First-principles data

- Si(100)-(2×1), with one OH and one H on each dimer, and every OH on the same side of the row, reaction O-H* + O-SiH2(NEt2)* → (O)2SiH2* + HNEt2 (later ligand exchange; following O-H* + SiH2(NEt2)2 → O-SiH2(NEt2)* + HNEt2; the grafted Si is bonded to one O of the surface), 1.18 nm² cell: r2SCAN+rVV10 (remark: its k-points omit Γ, so the gap may be too wide; may be largely strain) E_HOMO − E_vac of the slab after the reaction step with any gaseous product removed -5.13 eV, vacuum-referenced LUMO level of the slab after the step and desorption of any gaseous product -3.57 eV
- α-cristobalite SiO2(101) with 4.9 single silanols per nm², reaction O-H* + SiH3(NEt2) → O-SiH3* + HNEt2 (first ligand exchange), 1.63 nm² cell: r2SCAN+rVV10 E_HOMO − E_vac of the slab after the reaction step with any gaseous product removed -7.97 eV, vacuum-referenced LUMO level of the slab after the step and desorption of any gaseous product -1.45 eV, change in outward dipole moment per cell from the pre-reaction to the post-reaction surface (any gaseous product removed) 0.18 e Å
- hydrogen-passivated Si0.5Ge0.5(100)-2×1 surface with a single H bonded to every dimer atom, etch step (*GeH)(*Si)2SiH + HCl(g) → (*Si)2SiHCl + *GeH2 (HCl breaking the Si-Ge dimer bond), at the Si that starts bonded to H at 1.49, Si at 2.35, Si at 2.36 and Ge at 2.46 Å, whose 2.46 Å bond breaks, 1.22 nm² cell: r2SCAN+rVV10 (remark: its k-points omit Γ, so the gap may be too wide; one random arrangement of the alloy) highest occupied level of the slab relative to the vacuum level before reaction -5.06 eV, E_LUMO − E_vac of the slab before reaction -3.38 eV, E_HOMO − E_vac of the slab (after the step, any gaseous product desorbed) -5.23 eV, E_LUMO − E_vac of the slab (after the step, any gaseous product desorbed) -3.50 eV
- Ge(100)-(2×1), with one H on each dimer atom, etch step Br2(g) → Br (held as an anion, near the surface but with no covalent bond to it) + Br (on a further Ge and a further Ge), with the surface's Ge-Ge parted (the first reaction of Br2 near the Ge-Ge back bond of (*Ge)2GeBr2; once the site has reacted with 1 HBr), 1.28 nm² cell: r2SCAN+rVV10 (remark: its k-points omit Γ, so the gap may be too wide) highest occupied level of the slab relative to the vacuum level before reaction -5.23 eV, E_LUMO − E_vac of the slab before reaction -3.74 eV
- hydroxylated wurtzite ZnO(10-10), with 3.0 terminal OH, 3.0 bridging OH and 3.0 H2O per nm², etch step *Zn + *OH + HF(g) + H2O(g) → *Zn-F + H2O(g) + H2O(g) (HF turning OH into H2O, with H2O as the proton's relay), 1.34 nm² cell: r2SCAN+rVV10 highest occupied level of the slab relative to the vacuum level before reaction -5.85 eV, E_LUMO − E_vac of the slab before reaction -4.08 eV, change Δp in the outward component of the cell's electric dipole moment from the starting surface to the activated complex 0.24 e Å
- bare β-Si3N4(0001), etch step PF3(g) → F (on 1 Si) + PF2 (on 1 N and 1 Si) (PF3 breaking its P-F bond), 1.50 nm² cell: r2SCAN+rVV10 (remark: the surface is metastable, as it has a lower form) highest occupied level of the slab relative to the vacuum level before reaction -6.21 eV, E_LUMO − E_vac of the slab before reaction -3.34 eV, μ_⊥(products adsorbed) − μ_⊥(initial surface) per cell, positive toward the vacuum 0.08 e Å